{"compound": "ZnAl₂SnN₄", "space_group": "Pm, no. 6", "system": "Pm configuration, 62% heteroatomic pairs", "method": "AFQMC", "cohesion energy [eV/atom]": 4.721}
{"compound": "Al₂CS", "space_group": "P4̄m2, no. 115", "method": "AFQMC", "cohesion energy [eV/atom]": 5.118}
{"compound": "CaCu₂Se₂", "space_group": "P3̄m1, no. 164", "method": "AFQMC", "cohesion energy [eV/atom]": 3.796}
{"compound": "SiO₂ (silicon(IV) oxide)", "space_group": "P3̄m1, no. 164", "method": "AFQMC", "cohesion energy [eV/atom]": 6.157, "observed": "SiO2 (phase not stated): cohesive energy = 6.41 eV per atom"}
{"compound": "B4NP2As", "space_group": "Pmm2", "method": "AFQMC", "cohesion energy [eV/atom]": 5.073}
{"compound": "LiAgAlGaS₄", "space_group": "I4̄, no. 82", "method": "AFQMC", "cohesion energy [eV/atom]": 3.975}
{"compound": "Cs₂AlH₅", "space_group": "P4/mmm, no. 123", "method": "AFQMC", "cohesion energy [eV/atom]": 2.430}
{"compound": "SrSO", "space_group": "Imm2, no. 44", "method": "AFQMC", "cohesion energy [eV/atom]": 4.378}